Simulation summary

* Zn4Hg3Te7 in No. 8: HSE06 mean bond length between the Hg site and its 4 nearest neighbours 2.826 Å
* Hg2Sr3P4 in No. 12: PBEsol mean bond length between the Hg site and its 4 nearest neighbours 2.672 Å